Simulation summary

Crystal  Space group  Functional  Remark  Softest optical mode frequency at q = 0 (negative if unstable) [cm^-1]
PbSnZn2Se4  R3m  SevenNet-l3i5 (machine-learned potential)  doubtful: this method may have relaxed the cell to another structure than the given one  -30.24